{"compound": "glassy La2Si2O7", "system": "reaction Si-O + NH3 → Si-NH2 + H-O of one molecule with one Si-O bond, single typical site, bond length 1.61 Å, target Si coordination: 4 O, leaving O coordination: 1 Si and 2 La, angles to the bond at O: 95°, 139°", "method": "transition-state theory on r2SCAN+rVV10", "remark": "not checked against measurements; a learned potential made the glass; other bonds change too; may be several orders of magnitude too high; the search is unsure in glasses with a metal; the attacked bond doesn't fully break; no tunnelling or back reaction", "log10 of the rate per bond in s⁻¹ (in equilibrium with the gas at 1 bar, 25 °C)": -32.1}
{"compound": "amorphous H12Si108 (a-Si:H, 10 at.% H)", "system": "reaction Si-H + H2S → Si-SH + H2 of one molecule with one Si-H bond, at one typical 1.49 Å bond, attacked Si bonded to 2 H and 2 Si, leaving H bonded to 1 Si", "method": "transition-state theory on r2SCAN+rVV10", "remark": "not checked against measurements; a learned potential made the glass; some cells of the glass have a lower form; may be several orders of magnitude too high; no tunnelling or back reaction", "log10 of the rate per bond in s⁻¹ (in equilibrium with the gas at 1 bar, 25 °C)": -22.3}
{"compound": "amorphous silicon nitride with excess silicon and 13 at.% incorporated H (SiN:H, simulated as Si52N56H16)", "system": "reaction Si-H + NH3 → Si-NH2 + H2 of one molecule with one Si-H bond, at one 1.48 Å bond picked as typical, with the attacked Si bonded to H at 1.48, N at 1.75, N at 1.77 and Si at 2.41 Å, and the leaving H to 1 Si", "method": "transition-state theory on r2SCAN+rVV10", "remark": "not checked against measurements; the glass is a bond-switching model; other bonds change too; no tunnelling or back reaction", "log10 of the rate per bond in s⁻¹ (in equilibrium with the gas at 1 bar, 400 °C)": -6.1, "log10 of the rate per bond in s⁻¹ (in equilibrium with the gas at 1 bar, 900 °C)": -1.2}
{"compound": "glassy La2Hf2O7", "system": "reaction La-O + NH3 → La-NH2 + H-O of one molecule with one La-O bond, one representative site: d(La–O) = 2.55 Å, attacked La neighbors 8 O, leaving O neighbors 1 Hf + 3 La, ∠La–O–X = 101°, 111°, 115° from this bond", "method": "transition-state theory on r2SCAN+rVV10", "remark": "not checked against measurements; a learned potential made the glass; other bonds change too; the search is unsure in glasses with a metal; the attacked bond doesn't fully break; includes a lasting rearrangement of the glass; a higher saddle may lie on the way; no tunnelling or back reaction", "log10 of the rate per bond in s⁻¹ (in equilibrium with the gas at 1 bar, 400 °C)": -8.2, "log10 of the rate per bond in s⁻¹ (in equilibrium with the gas at 1 bar, 900 °C)": -2.8}
{"compound": "glassy GeSe", "system": "reaction Ge-Ge + H2S → Ge-SH + H-Ge of one molecule with one Ge-Ge bond, one typical site, d(Ge–Ge) = 2.72 Å, attacked Ge bound to 2 Se + 1 Ge, leaving Ge to 2 Se + 2 Ge, ∠(attacked–leaving–neighbor) = 114°, 115°, 127°", "method": "transition-state theory on r2SCAN+rVV10", "remark": "not checked against measurements; a learned potential made the glass; other bonds change too; may be several orders of magnitude too high; includes a lasting rearrangement of the glass; no tunnelling or back reaction", "log10 of the rate per bond in s⁻¹ (in equilibrium with the gas at 1 bar, 25 °C)": -15.3}